| Formula | Space group | System | Functional | Remark | Result |
|---|---|---|---|---|---|
| AuGa | Pnma, no. 62 | (1 0 0) surface, 6.1-Å-thick slab | PBEsol+D3 | doubtful: it includes the strain energy of another functional's geometry | surface energy 1.45 J/m2 |
| V$_{3}$WAl$_{2}$C$_{2}$ | P3m1, no. 156 | neutral vanadium-on-aluminum antisite defect (next to 6 Al, 3 V and 3 W), 32-atom simulation cell, with respect to the elemental phases | r²SCAN | - | defect formation energy 0.71 eV |
| Fe$_{2}$Pd$_{8}$Sb | C2/m, no. 12 | (1 0 0) surface, 6.7-Å-thick slab | GGA-PBEsol | - | theoretical band gap 0.00 eV |
| Cs$_{3}$IrH$_{6}$ | Fm$\bar{3}$m, no. 225 | (1 1 0) surface, 12.7-Å-thick slab | LDA | doubtful: it includes the strain energy of another functional's geometry | surface energy 0.35 J/m2 |
| Ti$_{2}$CrCo | P4/mmm, no. 123 | (1 1 0) surface, 6.3-Å-thick slab | MACE-MPA-0 (machine-learned potential) | - | surface energy 2.04 J/m2 |
| CsIBr$_{2}$ (cesium dibromoiodide) | R$\bar{3}$m, no. 166 | (11$\bar{2}$0) surface, 9.6-Å-thick slab | vdW-DF3-opt1 | - | electron affinity 4.27 eV |
| IrCuZnGa | - | (100) film, about 10 Å thick, with Au for the outermost Cu | HSE | doubtful | density of states within about 0.2 eV of the Fermi level 0.297 states/eV per atom |
| FeCoAl$_{2}$ | Fm$\bar{3}$m, no. 225 | - | GGA-PBEsol | - | lattice constant a 5.660 Å; density 6.182 g/cm³; mean distance to the nearest neighbour 2.451 Å; shortest distance between two atoms 2.451 Å |
| tetragonal AIS | - | Lu$_\text{Ag}$ defect, Lu doping level: 25% | HSE | doubtful | net spin moment of the cell 0.490 μB; largest spin moment on one atom 0.123 μB |
| LiZrCoGe | F$\bar{4}$3m, no. 216 | V$_\text{Co}^{0}$ defect, 32 atoms per supercell | r²SCANh | - | theoretical widest gap near the Fermi level 0.734 eV; theoretical gap between filled and empty levels 0.000 eV; net spin moment of the cell 1 μB; largest spin moment on one atom 0.270 μB |
| SrPd$_{6}$Si$_{4}$ | P$\bar{6}$m2, no. 187 | Si$_\text{Pd}^{0}$ defect (11-fold site), 33 atoms per supercell | HSE | - | density of states within about 0.4 eV of the Fermi level 0.317 states/eV per atom |
| Zn$_{2}$STe | Cm, no. 8 | Sb$_\text{Te}$ defect (site 2 of 3), 1/9 substitution | r²SCAN | - | substitution energy 1.42 eV |
| TaNb$_{3}$Ni$_{4}$Si$_{4}$ | Pm, no. 6 | - | SevenNet-l3i5 (machine-learned potential) | - | shear modulus (Hill average) 80.22 GPa; Young's modulus (Hill average) 213.0 GPa; highest zone-centre vibration of the computed cell 394.1 cm⁻¹; energy of mixing from NbNiSi and TaNiSi in the Pnma structure -1.354 meV/atom; Poisson's ratio (Hill average) 0.328; longitudinal speed of sound in a polycrystal 6.178 km/s |
| BaCo$_{2}$F$_{6}$ | P$\bar{3}$1m, no. 162 | (11$\bar{2}$0) surface, 8.0-Å-thick slab | GGA-PBEsol | - | theoretical band gap 0.26 eV |
| Ta2V2CN3 | P3m1 | (11-20) surface, 4.7 Å film | r²SCAN | - | density of states within about 0.2 eV of the Fermi level 0.415 states/eV per atom |
| Cs$_{2}$MoOBr$_{5}$ | I4mm, no. 107 | (1 0 0) surface, 3.7-Å-thick slab | LDA | doubtful: it includes the strain energy of another functional's geometry | surface energy 0.17 J/m2 |
| NpOI | P4/nmm | - | rev-vdW-DF2 | doubtful | theoretical band gap 0.00 eV |
| TiAl$_{2}$ | Pmmn, no. 59 | (0 1 0) surface, 9.4-Å-thick slab | r²SCAN | - | density of states within about 0.2 eV of the Fermi level 0.752 states/eV per atom |
| TiRh3 | Pm-3m | (111) surface, 13.2 Å film | HSEsol | - | work function 4.60 eV |
| Sc5Rh4Sn | P4/mmm | - | GGA-PBEsol | - | lowest optical phonon at the zone centre (negative if imaginary) 46.03 cm⁻¹ |
| TaOsSb | F$\bar{4}$3m, no. 216 | (1 1 0) surface, 8.7-Å-thick slab | GGA-PBEsol | - | surface energy 2.17 J/m2 |
| In$_{5}$S$_{7}$ | C2/m, no. 12 | - | MS-B86bl | doubtful: it includes the strain energy of another functional's geometry | energy of formation -0.40 eV/atom |
| Sr2ScRuO6 | #148 | neutral Li at an interstitial site (Li_i), 30-atom cell | r²SCAN-L | not the ground state | net spin moment of the cell 8 μB; largest spin moment on one atom 1.810 μB |
| Ti$_{2}$PBi | P6$_{3}$/mmc, no. 194 | Te$_\text{P}$ defect, 1/8 substitution | GGA-PBEsol | - | substitution energy 1.89 eV |